Computed values

r²SCAN run on Si at the Mo(110)/α-quartz SiO2(0001) coincidence interface with O-terminated SiO2, solute at an Mo site, 0.8 Å from the interface plane, 1.19 nm² of interface per solute atom, matching 17:6 surface unit cells, rotated 4.7°, SiO2 at -0.9% and -4.3% strain (remark: not checked against measurements; an idealized interface, with no sites tried inside the SiO2; the partner has distorted) finished: impurity segregation energy with respect to the substitutional position in bulk Mo (negative = attractive) = -0.53 eV
r²SCAN run on Ag at the Σ13 (431)[-111] symmetric tilt grain boundary in bcc Mo, substituting for Mo 3.5 Å from the boundary plane, one solute atom per 1.01 nm² (remark: this method missed its lab check) finished: impurity segregation energy with respect to the substitutional position in bulk Mo (negative = attractive) = -0.06 eV
RPBE run on W segregated to the coincidence interface between Mo(110) and TiN(001), Γ = 1/0.84 atoms/nm², 12:10 interface supercell, twisted by 26.2°, TiN lattice strained -1.9% and -4.1% (remark: not checked against measurements; an idealized interface, with no sites tried inside the TiN) finished: energy change on moving the solute from a substitutional site in bulk Mo to the most stable segregation site = 0.02 eV
r²SCAN run on F-segregated Mo(110)/Ru(0001) coincidence interface, substituting on the most open Mo site, one solute atom per 1.05 nm², matched at 15:16 surface cells, rotated by 24.7°, Ru strained by 3% and 0.9% (remark: not checked against measurements; an idealized interface, with no sites tried inside the Ru; the solute relaxes over 1 Å off that site) finished: impurity segregation energy with respect to the substitutional position in bulk Mo (negative = attractive) = -1.32 eV
r²SCAN run on Ta at the Mo/β-Si3N4 coincidence phase boundary, (110) plane of Mo against (0001) plane of β-Si3N4, solute at an Mo site, 1.0 Å from the interface plane, 1.05 nm² of interface per solute atom, matching 15:2 surface unit cells, rotated 19.5°, Si3N4 at 3.6% and 1.5% strain (remark: not checked against measurements; an idealized interface, with no sites tried inside the Si3N4) finished: impurity segregation energy with respect to the substitutional position in bulk Mo (negative = attractive) = 0.00 eV